tetragonal yttrium sulfofluoride, free holes | r²SCAN with spin–orbit coupling | S at carrier concentration 1e+18 cm⁻³ and T = 600 K: 666 μV/K | S at carrier concentration 1e+19 cm⁻³ and T = 600 K: 468 μV/K | S at carrier concentration 1e+20 cm⁻³ and T = 600 K: 280 μV/K | S at carrier concentration 1e+21 cm⁻³ and T = 600 K: 133 μV/K
RhAsP (P21/c), at 600 K | r²SCAN | κ_ph: 17 W/(m K) | isotopically pure lattice thermal conductivity: 17 W/(m K) | lattice thermal conductivity at a grain size of 100 nm: 10 W/(m K) | phononic thermal diffusivity: 7.0 mm²/s | constant-volume heat capacity: 2.46 MJ/(m³ K) | mode-heat-capacity-weighted average anharmonic linewidth as a percentage of frequency: 0.71